* C3Hf4N3Nb2 [Pm, No. 6], neutral niobium vacancy defect (next to 4 C and 2 N), 24-site supercell, all Δμ = 0 relative to the elemental phases: DFT-PBEsol formation energy 4.5 eV
* AsIn4PSb2 [P-42m, No. 111], neutral antisite phosphorus on the antimony sublattice, 32-site supercell, all Δμ = 0 relative to the elemental phases: DFT-PBE formation energy -0.2 eV
* GeO4Si [P2_1/c, No. 14], neutral antisite silicon on the germanium sublattice, 36-site supercell, all Δμ = 0 relative to the elemental phases: DFT-PBE formation energy -2.9 eV
* Pb2SSe [R-3m], neutral Se-on-Pb antisite, 28-atom cell, from the pure elements: DFT-PBE formation energy 2.2 eV
* SbScSeTe2, neutral antisite selenium on the antimony sublattice in a sheet, 35-site supercell, all Δμ = 0 relative to the elemental phases: optB88-vdW (remark: doubtful: it includes the strain energy of another functional's geometry) formation energy 1.0 eV
* InN2Sc [P4/mmm, No. 123], neutral nitrogen vacancy defect (next to 4 In and 2 Sc), 32-site supercell, all Δμ = 0 relative to the elemental phases: SevenNet-l3i5+D3(BJ) (machine-learned potential) formation energy 1.6 eV
* S5Se3Sn4 [R3m, No. 160], neutral antisite selenium on the sulfur sublattice (site 3 of 3), 24-site supercell, all Δμ = 0 relative to the elemental phases: PET-OMat-S (machine-learned potential) formation energy 0.0 eV
* CdS2Zn [P6_3mc, No. 186], neutral antisite cadmium on the zinc sublattice, 32-site supercell, all Δμ = 0 relative to the elemental phases: BLYP+D3(BJ) formation energy 0.3 eV
* Ti2GeSi3 [C2], neutral Si-on-Ti antisite (next to 3 Ge and 7 Si), 36-atom cell, from the pure elements: DFT-PBEsol formation energy 4.2 eV
* In2GaAlO6 [Cm], neutral Al-on-In antisite (6-fold site), 30-atom cell, from the pure elements: DFT-PBE formation energy -3.3 eV
* silicon [P-1, No. 2], neutral lithium in an interstitial position, 32-site supercell, all Δμ = 0 relative to the elemental phases: DFT-PBEsol formation energy -0.3 eV
* STe3Zn4 [P-43m, No. 215], neutral native sulfur interstitial, 32-site supercell, all Δμ = 0 relative to the elemental phases: PET-OMat-S (machine-learned potential) formation energy 0.9 eV